r2SCAN with HSE06 band edges run on chalcopyrite copper aluminum disulfide, Gd substituting for Cu finished: zero phonon line (hole capture at charge +1) = 1.77 eV, relaxation energy (hole capture at charge +1) = 0.49 eV, mean phonon energy (hole capture at charge +1) = 26 meV, emission peak if radiative (hole capture at charge +1) = 1.28 eV, emission width at 300 K (hole capture at charge +1) = 0.39 eV
r2SCAN with HSE06 band edges run on monoclinic V2O3(SeO4)2 (space group C2/c), Ti substituting for vanadium finished: zero phonon line (electron capture at charge 0) = 1.94 eV
r2SCAN with HSE06 band edges run on triclinic La4Zr3O12 (space group P1), Nb substituting for Zr, site 1a at 0.72 0.41 0.88 finished: zero phonon line (hole capture at charge 0) = 4.17 eV, relaxation energy (hole capture at charge 0) = 1.10 eV, mean phonon energy (hole capture at charge 0) = 63 meV, lower bound on the Huang Rhys factor (hole capture at charge 0) = 17.4, classical barrier to nonradiative capture (hole capture at charge 0) = 2.15 eV, emission peak if radiative (hole capture at charge 0) = 3.07 eV
r2SCAN with HSE06 band edges run on monoclinic lithium boron nitride (space group P21/c), B self-interstitial (remark: further charges may be stable) finished: zero phonon line (hole capture at charge +2) = 2.50 eV
r2SCAN with HSE06 band edges run on monoclinic Bi10Mo3O24 (space group C2), C substituting for O, site 4c at 0.18 0.14 0.84 (remark: further charges may be stable) finished: zero phonon line (electron capture at charge -1) = 2.01 eV, relaxation energy (electron capture at charge -1) = 0.72 eV, mean phonon energy (electron capture at charge -1) = 59 meV, lower bound on the Huang Rhys factor (electron capture at charge -1) = 12.1, classical barrier to nonradiative capture (electron capture at charge -1) = 0.59 eV, emission peak if radiative (electron capture at charge -1) = 1.30 eV
r2SCAN with HSE06 band edges run on LiNbO3-type lithium tantalate, W substituting for Ta finished: zero phonon line (hole capture at charge 0) = 4.30 eV, relaxation energy (hole capture at charge 0) = 0.99 eV, mean phonon energy (hole capture at charge 0) = 89 meV, emission peak if radiative (hole capture at charge 0) = 3.31 eV, emission width at 300 K (hole capture at charge 0) = 0.72 eV
DFT-HSE06 run on Y3ScO6 (space group R-3), interstitial O finished: zero phonon line (electron capture at charge +1) = 5.34 eV
r2SCAN with HSE06 band edges run on monoclinic ZnZrNb2O8 (space group P2), vanadium substituting for Zr finished: zero phonon line (hole capture at charge 0) = 2.44 eV, relaxation energy (hole capture at charge 0) = 0.80 eV, mean phonon energy (hole capture at charge 0) = 78 meV, lower bound on the Huang Rhys factor (hole capture at charge 0) = 10.3, classical barrier to nonradiative capture (hole capture at charge 0) = 0.83 eV, emission peak if radiative (hole capture at charge 0) = 1.63 eV
r2SCAN with HSE06 band edges run on tetragonal Ca3BN3 (space group P4/mmm), vacant B site finished: zero phonon line (electron capture at charge +1) = 0.66 eV, relaxation energy (electron capture at charge +1) = 0.75 eV, mean phonon energy (electron capture at charge +1) = 78 meV, lower bound on the Huang Rhys factor (electron capture at charge +1) = 9.7, classical barrier to nonradiative capture (electron capture at charge +1) = 0.00 eV
r2SCAN with HSE06 band edges run on RbNbO3 (space group P4mm), N on O's site, site 2c at 0.5 0 0.6 finished: zero phonon line (hole capture at charge -1) = 1.55 eV
r2SCAN+rVV10 with HSE06 band edges run on MgHgTe2 (space group I-42d), interstitial Hg (remark: further charges may be stable) finished: zero phonon line (electron capture at charge +1) = 0.92 eV, relaxation energy (electron capture at charge +1) = 0.26 eV, mean phonon energy (electron capture at charge +1) = 17 meV, emission peak if radiative (electron capture at charge +1) = 0.66 eV, emission width at 300 K (electron capture at charge +1) = 0.28 eV
r2SCAN with HSE06 band edges run on monoclinic SrMgP3O2N5 (space group P21/c), F substituting for O, site 4e at 0.28 0.55 0.45 finished: zero phonon line (electron capture at charge 0) = 2.84 eV, relaxation energy (electron capture at charge 0) = 1.39 eV, mean phonon energy (electron capture at charge 0) = 82 meV, lower bound on the Huang Rhys factor (electron capture at charge 0) = 16.8, classical barrier to nonradiative capture (electron capture at charge 0) = 0.38 eV, emission peak if radiative (electron capture at charge 0) = 1.45 eV
DD-RSH-CAM run on 3R-MoS2 (space group R3m), S on Mo's site (remark: further charges may be stable) finished: zero phonon line (hole capture at charge -1) = 0.70 eV, relaxation energy (hole capture at charge -1) = 0.04 eV, emission peak if radiative (hole capture at charge -1) = 0.66 eV, emission width at 300 K (hole capture at charge -1) = 0.10 eV
r2SCAN with HSE06 band edges run on mazorite (barium phosphate), Li interstitial defect (remark: further charges may be stable) finished: zero phonon line (hole capture at charge 0) = 6.24 eV, relaxation energy (hole capture at charge 0) = 0.71 eV, mean phonon energy (hole capture at charge 0) = 51 meV, lower bound on the Huang Rhys factor (hole capture at charge 0) = 13.8, classical barrier to nonradiative capture (hole capture at charge 0) = 10.79 eV, emission peak if radiative (hole capture at charge 0) = 5.53 eV
r2SCAN with HSE06 band edges run on double perovskite Ba2CaTeO6, Ba-on-Ca antisite defect (remark: further charges may be stable) finished: zero phonon line (electron capture at charge +1) = 4.52 eV, relaxation energy (electron capture at charge +1) = 1.52 eV, mean phonon energy (electron capture at charge +1) = 55 meV, lower bound on the Huang Rhys factor (electron capture at charge +1) = 27.8, classical barrier to nonradiative capture (electron capture at charge +1) = 1.48 eV, emission peak if radiative (electron capture at charge +1) = 3.00 eV
r2SCAN with HSE06 band edges run on smithsonite (ZnCO3) (space group R-3c), interstitial Cu finished: zero phonon line (electron capture at charge +2) = 4.57 eV, relaxation energy (electron capture at charge +2) = 1.25 eV, mean phonon energy (electron capture at charge +2) = 73 meV, emission peak if radiative (electron capture at charge +2) = 3.32 eV, emission width at 300 K (electron capture at charge +2) = 0.75 eV